Relaxed structures from a DFT study of the reaction NiCp(NO)* → Ni(Cp)* + NO* on Ni/Si-terminated NiSi(111) precovered with 2.6 N(CH3)2 per nm²

They can include metastable forms and reference structures, such as a clean host or a free molecule. Learned potentials proposed many of the starting structures, and made any amorphous part.

A slab (C6H18N3Ni42Si48), relaxed in rev-vdW-DF2 with the first 51 atoms held:
117
Lattice="12.2077 0 0 -3.6401 9.4845 0 0 0 25" pbc="T T F"
Si 10.925 0.632 6
Si 5.643 3.794 6
Si 0.36 6.955 6
Ni 10.224 2.833 6.214
Ni 4.942 5.995 6.214
Ni -0.341 9.156 6.214
Si 5.426 0.475 6.349
Si 0.144 3.637 6.349
Si 7.069 6.798 6.349
Si 1.746 1.488 6.425
Si 8.671 4.65 6.425
Si 3.389 7.811 6.425
Ni 3.874 2.291 6.56
Ni -1.409 5.453 6.56
Ni 5.516 8.614 6.56
Si 8.455 1.331 6.774
Si 3.172 4.492 6.774
Si -2.11 7.654 6.774
Ni 6.365 2.25 7.511
Ni 1.083 5.412 7.511
Ni 8.008 8.573 7.511
Ni -0.119 1.743 7.78
Ni 6.806 4.905 7.78
Ni 1.523 8.066 7.78
Si 9.998 2.662 8.517
Si 4.716 5.824 8.517
Si -0.567 8.985 8.517
Ni 2.372 1.702 8.731
Ni 9.297 4.863 8.731
Ni 4.015 8.025 8.731
Si 6.102 0.357 8.942
Si 4.499 2.505 8.866
Si 0.82 3.518 8.942
Si -0.783 5.667 8.866
Si 7.745 6.68 8.942
Si 6.142 8.828 8.866
Ni 8.229 1.16 9.077
Ni 2.947 4.321 9.077
Ni -2.336 7.483 9.077
Si 0.603 0.2 9.291
Si 7.528 3.361 9.291
Si 2.246 6.522 9.291
Ni 10.721 1.119 10.028
Ni 5.438 4.28 10.028
Ni 0.156 7.441 10.028
Ni 4.236 0.612 10.296
Ni -1.046 3.773 10.296
Ni 5.879 6.934 10.296
Si 2.147 1.531 11.033
Si 9.072 4.692 11.033
Si 3.789 7.854 11.033
Ni 6.737 0.552 11.214
Ni 1.429 3.736 11.241
Ni 8.336 6.889 11.262
Si 8.873 1.366 11.448
Si 3.588 4.521 11.427
Si -1.716 7.668 11.413
Si 6.784 8.715 11.446
Si 5.176 2.366 11.506
Ni 7.323 3.147 11.546
Si -0.12 5.546 11.456
Ni 0.383 0.007 11.566
Ni 2.032 6.334 11.561
Si -0.32 2.224 11.762
Si 6.581 5.364 11.779
Si 1.327 8.55 11.792
Ni -0.783 9.462 12.532
Ni 4.459 6.332 12.641
Ni 9.724 3.104 12.753
Ni -2.014 5.78 12.833
Ni 3.27 2.604 12.852
Ni 4.927 8.994 12.887
Si 6.546 0.331 13.599
Si 1.224 3.444 13.615
Ni 0.443 5.708 13.645
Si 8.142 6.553 13.618
Ni 7.429 8.796 13.616
Ni 5.708 2.549 13.743
Si 0.962 0.043 13.928
Ni -0.472 1.831 13.917
Si 7.781 3.407 13.856
Si 2.538 6.432 13.902
Si 4.155 4.381 14.004
Ni 6.324 5.092 13.956
Si -1.071 7.558 14.011
Ni 1.12 8.22 13.986
Si 4.181 0.923 14.272
Si 9.579 1.05 14.279
Si -1.105 4.142 14.299
Si 5.794 7.368 14.307
H 7.209 0.421 16
N 9.222 1.073 15.992
N -1.278 4.343 16.023
H 8.869 4.795 15.995
N 5.616 7.196 16.037
H 3.504 7.258 16.137
H 0.745 3.887 16.434
H 7.69 7.398 16.382
H 11.259 1.4 16.451
C 7.925 0.974 16.629
C 9.759 4.956 16.62
H -2.312 6.052 16.75
C 4.368 6.944 16.739
H 7.478 1.966 16.842
C -0.117 4.383 16.901
C 6.773 7.114 16.918
C 10.28 1.354 16.953
H 4.246 5.873 16.997
H 0.175 5.425 17.14
H 6.9 6.091 17.322
H 10.117 2.314 17.473
H 8.019 0.429 17.585
H 9.562 4.523 17.619
H 10.319 0.554 17.716
H 4.345 7.524 17.679
H 6.649 7.802 17.774
H -0.34 3.862 17.851
